{"compound": "orthorhombic CaHfO3", "space_group": "Pnma", "system": "neutral O vacancy, O-rich", "method": "DFT (r2SCAN)", "formation enthalpy [eV]": 7.21}
{"compound": "Ba2Zn2(PO4)2(SeO3)", "space_group": "P21/c", "method": "DFT (r2SCAN)", "ρ [g/cc]": 4.55, "formation energy ΔE_cp relative to the most competing phases [meV atom⁻¹]": -6, "E_coh per atom [eV/atom]": 5.03}